DFT results

## thermal Al3Sc ALD (starting surface: Al/Sc-terminated Al3Sc(111), dose order: Sc(acac)3, AlCl3, H2), doses: 10 Pa for 2 s then 100 Pa for 10 s then 100 Pa for 10 s, with 5 s purges, acac: acetylacetonate
a mean-field microkinetic model on r2SCAN+rVV10//rev-vdW-DF2 (worse than guessing on published processes) results
remark: this model missed its lab check; the model has no sink for the precursor's carbon, so any that stays limits growth; saturation is unsure, as dense layers rebuild the surface; no growth of Al3Sc, with solid C favoured; that may be false, as this functional puts deposition too far uphill; not yet steady
net GPC (Al, 300 °C): -0.0092 atoms/nm²
net GPC (Sc, 300 °C): 0.00 atoms/nm²

## thermal ALD of CoAl on Al/Co-terminated CoAl(110) from CoCp2, then AlH3(N(CH3)3), doses: 10 Pa for 2 s then 100 Pa for 10 s, with 5 s purges
a mean-field microkinetic model on RPBE//rev-vdW-DF2 (worse than guessing on published processes) results
remark: this model missed its lab check; the model has no sink for the precursor's carbon, so any that stays limits growth; the cycles deposit an excess of the co-reactant's metal; the co-reactant alone keeps depositing its own metal
net GPC (Al, 100 °C): 73 atoms/nm²
net GPC (Co, 100 °C): 0.00 atoms/nm²
net GPC (Al, 200 °C): 31000 atoms/nm²
net GPC (Co, 200 °C): 0.0091 atoms/nm²